Calculated properties

crystal; symmetry; system; method; remark; result
amorphous GeSe; -; one He atom, at one cell's lowest site, centred 3.37 Å from the nearest atom of the undisturbed glass, closest contact He to Se 3.42 Å; rev-vdW-DF2 on r2SCAN+rVV10 geometries; "not checked against measurements; a learned potential made the glass"; incorporation energy relative to the isolated gas species (negative if bound) -0.03 eV
a single Au adatom on bare TaC(100); -; -; rev-vdW-DF2; the same calculation in r2SCAN+rVV10 missed its lab check on metal adatoms; Ead, free-atom reference (negative for exothermic adsorption) -2.704 eV
a single Zr adatom at an A step (with a square microfacet) of Ni(111); -; -; transition-state theory on r2SCAN+rVV10 with RPBE's prefactor; this method missed its lab check on barriers; "ledge-diffusion hop rate per path along the step bottom at 25 °C 6.8e+09 s⁻¹; ledge-diffusion hop rate per path along the step bottom at 100 °C 2.2e+10 s⁻¹; ledge-diffusion hop rate per path along the step bottom at 250 °C 8.4e+10 s⁻¹"
(0001) face of bare cobalt; -; ordered monolayer of the thiol C18H38S (R-SH → RS* + ½ H2, R = octadecyl), 3.81 molecules per nm², 1 per cell; rev-vdW-DF2; "this kind of calculation missed its lab check; such changes were mostly too negative"; ΔΦ -1.78 eV
Si(SiH3)3-H + H2O2 reaction (aqueous Si-H oxidation, cluster model of Si); -; 4 further explicit waters, etchant at 1 mol/L, multistep oxidation; r2SCAN-D4/SMD//B3LYP-D4; this method missed its lab check; "Gibbs free energy of association of the separated reactants into the reactant complex at 25 °C 29.7 kJ/mol; Gibbs free energy difference ΔG at 25 °C of transition state 1 (Si-O formation accompanied by H transfer) with respect to the sum of the isolated reactants 96.6 kJ/mol; relative Gibbs energy of the intermediate adduct (25 °C, separated reactants taken as zero) 92.6 kJ/mol; ΔG(isolated reactants → TS2) at 25 °C (H-O forms while Si-H and O-O break in TS2) 102.9 kJ/mol; G_rel of the product complex (25 °C, reference: infinitely separated reactants) -375.8 kJ/mol"
short-circuited Hf/wz-Zn0.67Mg0.33O/Hf heterostructure with all layers (0001)-oriented; -; 8 cation planes thick, ordered alloy with zigzag chains of the rarer cation, hcp Hf strained to fit the film, single domain; PBEsol on r2SCAN+rVV10 geometries; "not checked against measurements; an interface reacted; a band edge is near the Fermi level in r2SCAN+rVV10, so carriers may spill into the film"; electric field in the film perpendicular to the interfaces (positive in the polarisation direction) 0.6 MV/cm
a shorted capacitor of polar (Pca21) Hf0.5Zr0.5O2 (001) between W(110) electrodes; -; 8 cation planes thick, ordered alloy, bcc W strained to fit the film, abrupt single-domain model, polarization counted from cubic fluorite, polarized from bottom to top, with one added O atom between cation planes 7 and 8 from the bottom, one per 79 Å², neutral cell, planes counted from the interface that the polarization points away from; r2SCAN+rVV10; not checked against measurements; "average Bader charge of the cations in cation plane 7 2.66 e; average Bader charge of the cations in cation plane 8 2.37 e"
adsorbed Zn monomer on ML 1T-SnS2; -; -; HSE06//r2SCAN+rVV10; the same calculation in r2SCAN+rVV10 missed its lab check on barriers; hopping barrier along the easiest diffusion direction 1.066 eV
surface-bound Al(C2H5)3 on aluminum-terminated NiAl(100); -; -; r2SCAN+rVV10//rev-vdW-DF2; "the same calculation in rev-vdW-DF2 missed its lab check on binding energies; some starts fell apart, so it may be short-lived"; "harmonic ΔG_ads at 200 °C, 10 Pa -0.29 eV; harmonic ΔG_ads at 300 °C, 10 Pa 0.00 eV; harmonic ΔG_ads at 400 °C, 10 Pa 0.29 eV"
gaseous IF3; -; name: iodine trifluoride; binary-encounter-Bethe (BEB) theory on G0W0 levels//ωB97X-D3(BJ); not checked against measurements; "electron-impact total ionization cross section (TICS) at 100 eV 7.73 Å²; electron-impact total ionization cross section (TICS) at 200 eV 6.82 Å²; electron-impact total ionization cross section (TICS) at 500 eV 4.37 Å²; electron-impact total ionization cross section (TICS) at 1000 eV 2.74 Å²"
β-Si3N4; P6_3/m; vanadium substituting for Si, charge -2, spin 3/2, about Cs symmetry, nucleus: Si with 4 N at 1.66 to 1.75 Å, 3.18 Å from the atom with the most spin, mean of 2 alike; PBEsol on HSE06 geometries; -; atomic spin population (Voronoi partitioning) 0.014 electrons
CuAl2; I4/mcm; freestanding 0.8-nm-thick (100)-oriented thin film, 8 atomic layers, both faces Al-terminated and cut 1.09 Å above the next Al layer, with 3.5 O atoms/nm² adsorbed in an ordered layer on the top face, 300 K, current along [001], by projection on atomic spheres; DFT-r2SCAN; partly reconstructed from the ideal cut; "G_ads/G_total (ballistic, adsorbed O) 2.9 %; proportion of the total ballistic conductance G_bal in atomic plane 1 from the top (a plane of aluminum) 7.5 %; proportion of the total ballistic conductance G_bal in atomic plane 2 from the top (a plane of aluminum) 9.6 %; proportion of the total ballistic conductance G_bal in atomic plane 3 from the top (a plane of copper) 21.9 %; proportion of the total ballistic conductance G_bal in atomic plane 4 from the top (a plane of aluminum) 9.5 %; proportion of the total ballistic conductance G_bal in atomic plane 5 from the top (a plane of aluminum) 8.8 %"
a 4-atom Pd cluster on W(110), with half a layer of O in threefold hollows (2×1); -; unreacted with the surface; DFT-PBEsol; "the same calculation in r2SCAN+rVV10 missed its lab check; a larger cell may hold a lower, longer shape; rests on an intact structure that is metastable against reacting with the surface"; heaped or upright form energy, taken relative to the flat-lying form 1.56 eV
Al-substituted ZrO2 in the tetragonal P42/nmc structure (6.25% of cation sites, filled layer by layer in adjacent planes normal to the polar phase's c axis) with charge-balancing vacancies on 1.56% of the O sublattice; -; stress-free, Zr30Al2O63 cell; DFT-HSE06; the same calculation in r2SCAN+rVV10 missed its lab check; "tr(ε^S)/3 (static, relative) 42.7; smallest principal value of εr^S (static) 19.4; middle eigenvalue of the static dielectric tensor at fixed strain 52.9; maximum principal value of the clamped static dielectric tensor (constant strain) 55.9"
the gas-phase dissociation NbCl4(OtBu) → NbCl4 + OtBu; -; -; r2SCAN-D4//ωB97X-D3(BJ); not checked against measurements; ΔE_diss(0 K) 3.47 eV
OH⁻ attack on cluster-modeled low-k organosilicate (Si(OH)3-CH3) in water with Si-C bond rupture; -; 4 further explicit waters, etchant at 1 mol/L, associative path; PBE0-D3(BJ)/SMD//B3LYP-D4; "this method missed its lab check; the change with temperature is unreliable; B3LYP-D4 and ωB97M-V disagree, so the saddle may be misplaced"; log10 of the Eyring rate constant per bond (s⁻¹) at 80 °C and 1 M etchant -7.6
arsenic-substituted Al0.75Sc0.25N in the wurtzite structure at an anion-site concentration of 4.17%; -; stress-free, one quasi-random Al36Sc12N46As2 cell, lowest unconstrained path found for polarization reversal in 48 formula units; DFT (LDA); not checked against measurements; barrier height for polarization switching 79.6 meV per formula unit
hydroxylated m-HfO2(-111) with 2.3 terminal and 2.3 bridging OH groups per nm²; -; "band of the C-C stretch of CH3 bonded to C (mixed with the rock of CH3 bonded to C; skeletal bend at S bonded to C and two Hf; the higher in wavenumber of 2 such; one mode per cell) at the reacting site after the step OH* + EtSH → SEt* + H2O, 1.3 nm² cell"; DFT-PBEsol; "not checked against measurements; the product may have lower forms; rough, from few k-points"; IIR per cell (in-plane, x + y) 1.2 km/mol
SiO2 (amorphous, surface OH: 4.1 nm⁻²); -; "band of the Si-O stretch of OH bonded to Hf and Si (mixed with the torsion of OH bonded to Si; 2 modes per cell) at the reacting site before the step O-H* + O-Hf(OH)3* → (O)2Hf(OH)2* + H2O (earlier: HfCl4 binds at O-H and loses Cl as HCl, then H2O replaces the grafted group's Cl with OH, releasing HCl (three times)), 1.5 nm² cell"; DFT-PBEsol; one small patch, and a learned potential made the glass; ⟨d⟩ of the stretching bonds 1.653 angstrom
amorphous HfO2 between TiN(111) electrodes with 5.2 more O per nm²; -; "O atom (bonded to 3 Hf at 2.02 to 2.17 Å; 3.8 Å into the amorphous HfO2 from the electrode's outer plane) in a stack"; LAK ΔSCF on r2SCAN geometries; "atoms' shifts narrowly missed their lab check; one small model of the interface; the stack has a lower, rebuilt form; the shift's zero is unsure by a few tenths of an eV"; O 1s binding energy shift relative to the average in amorphous HfO2 at 3 to 5.5 Å from the metal -0.25 eV
Co/Ir(111) (single adatom, B step, triangular microfacet); -; -; transition-state theory on PBEsol with r2SCAN+rVV10's prefactor; the same calculation in r2SCAN+rVV10 missed its lab check on barriers; "Γ_hop per path for step descent at 25 °C 2.1e+06 s⁻¹; Γ_hop per path for step descent at 100 °C 3.4e+07 s⁻¹; Γ_hop per path for step descent at 250 °C 8.3e+08 s⁻¹; Γ_hop per path for step descent at 400 °C 4.9e+09 s⁻¹"
H/Si(110) surface, H-covered everywhere but the reaction site; -; reaction F* + H* → HF(g) (recombinative desorption) at two top atoms that face each other across a trough (Ge-F and Ge-H), 1.25 nm² cell; r2SCAN+rVV10; not checked against measurements; "reaction energy with products at infinite separation 2.11 eV; E_rxn, adsorbed final state, no desorption 1.90 eV; desorption energy of the volatile product 0.21 eV"
reaction Ru(cymene)(chd)* → Ru(chd)* + cymene* on Ru(0001) precovered with 5.0 O per nm²; -; 1.59 nm² cell, chd: 1,3-cyclohexadiene, cymene: p-cymene; harmonic transition-state theory on optB88-vdW//rev-vdW-DF2; "the same calculation in rev-vdW-DF2 missed its lab check on clean surfaces' barriers; DFT didn't follow the whole path; may be too fast, as any rise to the separated fragments isn't counted"; "log10(k1/s⁻¹), forward step, T = 200 °C 0.2; log10(k1/s⁻¹), forward step, T = 300 °C 2.2; log10(k1/s⁻¹), forward step, T = 400 °C 3.6"
NH2 on Rh(211) in the presence of preadsorbed EtCp (1.7 ligands/nm²); -; 1.78 nm² cell; RPBE//rev-vdW-DF2; "the same calculation in rev-vdW-DF2 missed its lab check on clean surfaces; the clean surface's cell may differ in width"; coverage-induced change in adsorption energy from the clean surface (positive if weaker) 0.10 eV
zircon-type HfSiO4; -; B–P defect pair (B(Si)–P(Si)), in its lowest form at each charge; DFT-HSE06; "the pair may not be bound; not checked against measurements"; "relaxation volume (charge state -2, electron reservoir at the VBM) -0.7 Å^3; defect relaxation volume in charge state -2 at EF = E_CBM -8.6 Å^3; slope of defect formation energy vs. (001) biaxial tensile strain, charge state -2, Fermi level at VBM 48 meV/%; dE_f/dε for uniaxial stress ∥ [100] (ε > 0 in tension, q = -2, EF = E_VBM, min. over orientations) 21 meV/%; max ∂E_form/∂ε for [100] uniaxial stress, tension positive, maximum taken over orientations, charge state q = -2, εF = VBM 25 meV/%"
dissociation of adsorbed HI into H and I on the mixed Al/Co-terminated (110) surface of CoAl at a precoverage of 3.3 I per nm²; -; 0.91 nm² cell; RPBE//rev-vdW-DF2; the saddle is mainly another motion than the bond's breaking; "forward activation barrier from the adsorbed reactant 0.02 eV; reverse activation energy relative to the separately adsorbed products 2.40 eV"
post-reaction complex of the ligand exchange WH2(O)Cl2 + AlH3 → WH3(O)Cl + AlH2Cl in the gas phase; -; singlet; ωB97X-V; -; "r(O–Al) for the extra bond linking the two reactants 1.89 angstrom; Mayer bond order (MBO) of the additional O–Al bond linking the reactants 0.61; Hirshfeld partial charge summed over the first reactant's atoms -0.04 e"
Pca2_1 HfO2:(Al,Y) with 3.12% Al and 3.12% Y on the cation sublattice and 1.56% charge-compensating V_O on the O sublattice; -; stress-free, one quasi-random Hf30AlYO63 cell, uniform polarization reversal with oxygen crossing the cation planes, through Pbcm; DFT-r2SCAN; not checked against measurements; "barrier height for polarization switching 161.3 meV per formula unit; energy offset of the reversed-polarization state from the starting state, without dopant migration -0.8 meV per formula unit; Ps along c (ΔP/2) 71.8 μC cm⁻²"
bixbyite In2O3; -; N–Zn defect pair (N(O)–Zn(In)), charge -1, spin 1/2, on the In site with 6 O at a mean 2.19 Å, about C1 symmetry, nucleus: N with 3 In at 2.11 to 2.16 Å, part of the defect and with the most spin; PBEsol on HSE06 geometries; -; "isotropic ¹⁴N hfcc 22.1 MHz; ¹⁴N anisotropic hyperfine constant b (A∥ = a + 2b) 34.9 MHz; ¹⁴N NQCC 4.24 MHz; atomic spin population (Voronoi partitioning) 0.804 electrons"
Ta2C; P-3m1; Cl interstitial, another low site, Cl takes a site of C and pushes that atom out, Cl next to 6 Ta, host C displaced off the lattice sites, 0.01 Å from the nearest ideal C site; DFT-r2SCAN; -; "ħω_min of the three Cl normal modes (frozen host) 46 meV; ħω_2 of Cl in the frozen host (ω1 ≤ ω2 ≤ ω3) 48 meV; highest of the three localised-mode energies of chlorine (frozen host) 49 meV"
Ag atom migration along the coincidence-matched Ir(111)/TiN(111) heterointerface with Ti-terminated TiN; -; matched at 16:13 surface cells, rotated by 13.9°, TiN strained by 0.8% and 0.8%; DFT-r2SCAN; "this method missed its lab check; an idealized interface; metastable, as the host can rebuild around the defect"; energy of substitutional Ag paired with an Ir-site vacancy, relative to the lowest-energy Ag state there 1.21 eV
C on O's site with added H near the interface of amorphous SiO2 on β-Ga2O3(-201); -; 3.2 Å into the β-Ga2O3 from interface 1; DFT-r2SCAN; "one site in one model; includes a wider rearrangement of the stack; an unsure charge correction; its depth differs with its charge; the passivant doesn't stay bonded at the defect; not checked against measurements"; binding energy (positive if bound) relative to interstitial H 5.2 Å into the β-Ga2O3 (Fermi level at the VBM of β-Ga2O3) 2.17 eV